r2SCAN+rVV10 run on free-standing (001)-cut slab of Pbca TiO2 (brookite) containing 6 layers of metal atoms, 1 adsorbed NH3 per face per 50 Å² surface unit cell, indices based on a 9.2 × 5.4 × 5.1 Å unit cell (remark: not checked against measurements) finished: (d_1,2 − d_bulk)/d_bulk for cation planes numbered from the surface (mean over both sides of the slab) = -1.4 %, (d_2,3 − d_bulk)/d_bulk for cation planes numbered from the surface (mean over both sides of the slab) = 1.4 %, (d_3,4 − d_bulk)/d_bulk for cation planes numbered from the surface (mean over both sides of the slab) = -0.4 %
transition-state theory on r2SCAN+rVV10 run on bare Co(0001) slab, reaction [C6H5N]H* + MoO2Cl2 → [C6H5N]MoOCl2(OH)* at a full inhibitor layer of aniline (bound by aniline → C6H6N* + ½ H2; 2.0 per nm²), less one molecule per cell,, cell footprint 1.47 nm², gas pressure set to 10 Pa (remark: not checked against measurements; a higher saddle may lie on the way; an upper limit; other bonds change too; with estimated vibrations) finished: log10 of net reaction events per site per second at 250 °C, disregarding competing reactions = 4.2, log10 of net reaction events per site per second at 400 °C, disregarding competing reactions = 4.2, log10 of net reaction events per site per second at 550 °C, disregarding competing reactions = 4.1
HSE06 on r2SCAN geometries run on amorphous In-Ga-Zn oxide (In:Ga:Zn = 10:1:1), Ga atom (bonded to 4 O; 3.03 Å from the defect) at interstitial H (charge -1; as H on metal; nearest metals In at 1.9 Å, In at 2.0 Å, Ga at 2.8 Å, Ga at 3.0 Å and In at 3.1 Å) (remark: such values missed their lab check; a learned potential made the glass; usually not the lowest form at this charge) finished: ⁷¹Ga quadrupolar coupling constant C_Q = 9.0 MHz
r²SCAN run on Ga1 In1 O4 Zn1 (P2/m), Vac_{Ga}–Si_{Ga} center, Ga and Zn ordered in rows, charge -2, atom: O with 1 Ga at 1.80 Å and 2 Zn at 1.89 to 2.00 Å, 2.2 Å from the defect finished: net Bader charge on O in the ground state = -1.26 e, change in O Bader charge relative to the perfect crystal = 0.04 e
HSE run on wurtzite ZnO (P6_3mc), Sc_{Zn} (remark: a further charge may be stable; this method missed its lab check) finished: most positive stable charge state = 1 e, lowest stable net charge = 0.00 e
RPBE ΔSCF on r2SCAN+rVV10 geometries run on bare Mo(110), Cu atom (in C10H14CuO4; bonded to O and C, and to 3 Mo of the surface) of the adsorbed product of the step Cu(acac)2 → Cu(acac)* + acac*, coverage 0.89 per nm² (remark: not checked against measurements; the product may have lower forms; less sure for a transition metal in a compound) finished: core-level Cu 2p3/2 binding-energy shift (relative to Cu bonded to 2 O and 2 C in gaseous Cu(hfac)(vtms), after adding the adsorbate-free surface's work function) = -2.42 eV
r²SCAN run on amorphous In-Ga-Zn oxide (In:Ga:Zn = 1:4:1), O atom (neighbours Zn at 1.89 Å (which has 4 O), Ga at 2.03 Å (5 O), Ga at 2.29 Å (5 O); H at 0.995 Å; 1.0 Å from the defect) at interstitial H (charge 0; as a hydroxyl; nearest metals Ga at 2.1 Å, Ga at 2.4 Å, Zn at 2.4 Å, Ga at 2.6 Å and Ga at 3.3 Å) (remark: a learned potential made the glass; it may ionize in a larger cell; this form is never the stable one in HSE06) finished: s contribution to the local spin moment in the PAW sphere = 0.008 electrons, p-orbital spin population in the atom's PAW sphere = 0.058 electrons
RPBE on rescaled rev-vdW-DF2 geometries run on one aluminum atom incorporated in MnP-type RhSi at the silicon lattice site 4.2 Å below the (011) surface terminated by silicon, b < a < c setting (remark: the same calculation in rev-vdW-DF2 missed its lab check on pure metals) finished: energy to replace one silicon atom with aluminum using the elemental solids as reservoirs = 0.24 eV